Computed values

| compound | space group | method | transverse acoustic velocity v$_T$ in polycrystalline form [km s⁻¹] | θ$_D$ from the mean sound velocity [K] | expt. |
|---|---|---|---|---|---|
| Al5AsSb4 | R3m | PBEsol | 2.701 | 294.7 | - |
| orthorhombic Mg$_2$PdPt | Cmmm, No. 65 | HSE06 | 2.428 | 323.0 | - |
| orthorhombic Pt$_2$Ta | Immm, No. 71 | HSE06 | 2.399 | 319.5 | - |
| rhombohedral Al$_2$As$_3$Ga$_5$P$_4$ | R3m, No. 160 | PBEsol | 3.339 | 398.5 | - |
| Pt2Fe5Pd | I4/mmm | PET-OMat-S (machine-learned potential) | 2.369 | 331.4 | - |
| monoclinic Na$_2$PS$_4$Sc | P2/m, No. 10 | PBEsol | 3.712 | 459.0 | - |
| monoclinic FeMo$_2$NiTa$_2$ | C2/m, No. 12 | PET-OMat-S (machine-learned potential) | 2.546 | 345.2 | - |
| In2Ga3P4As | Imm2 | PET-OMat-S+D3(BJ) (machine-learned potential) | 2.859 | 334.5 | - |
| cubic NiP$_4$Pd$_3$Ru$_4$ | P$\bar{4}$3m, No. 215 | BEEF-vdW | 2.951 | 405.4 | - |
| In8Bi3P5 | I-4m2 | PET-OMat-S (machine-learned potential) | 1.844 | 194.9 | - |
| orthorhombic IrMn$_3$Rh$_2$Sn$_3$Ti$_3$ | Imm2, No. 44 | PBEsol | 3.104 | 423.2 | - |
| HgGaAlTe₂SSe | P1, No. 1 | SevenNet-l3i5+D3(BJ) (machine-learned potential) | 1.652 | 181.2 | - |
| BaAgBiSeS2 | Pm | PBEsol | 1.887 | 210.4 | - |
| orthorhombic MoNb$_2$Ta$_3$W$_6$ | Immm, No. 71 | PET-OMat-S (machine-learned potential) | 2.265 | 295.5 | - |
| orthorhombic AgNaO | Cmme, No. 67 | PBEsol | 2.109 | 284.4 | - |
| triclinic Ag$_2$AlAsS$_4$ | P1, No. 1 | PBEsol | 1.837 | 223.3 | - |
| orthorhombic AsBInN | Amm2, No. 38 | rev-vdW-DF2 | 2.153 | 266.9 | - |
| orthorhombic CNRb | Pmmn, No. 59 | PBEsol | 1.343 | 152.9 | - |
| YScSi2O7 | C2 | PET-OMAD-S (machine-learned potential) | 4.018 | 583.0 | - |
| Hf2ZrIr6Pt3 | C2/m | SevenNet-0 (machine-learned potential) | 1.696 | 227.2 | - |
| Hg2Zn2SeS3 | C2 | Stillinger-Weber (force field) | 2.036 | 238.6 | - |
| Fr2PI3Br2 | Cm | PBE0 | 0.920 | 83.54 | - |
| cubic niobium | Fd$\bar{3}$m, No. 227 | r2SCAN | 2.427 | 307.1 | Nb (Im-3m): transverse speed of sound 2092 m/s (293 K); Nb (bcc, Im-3m): Debye temperature 275 K (calorimetric, approximate) |
| orthorhombic Ca$_2$Ga$_4$PdPtSn$_2$ | Amm2, No. 38 | HSE06 | 1.971 | 237.5 | - |